Computed values

gaseous TiCl3(hfac)⁺, doublet, cation of: trichloro(hexafluoroacetylacetonato)titanium; ωB97X-D3(BJ); shortest center-to-ligand Ti-Cl distance: 2.107 Å; longest center-to-ligand Ti–Cl distance: 2.299 Å; shortest center-to-ligand Ti-O distance: 1.891 Å; longest center-to-ligand Ti–O distance: 1.899 Å; smallest angle between two Ti–Cl bonds at the same Ti atom: 67 degrees; maximum Cl–Ti–Cl valence angle: 112 degrees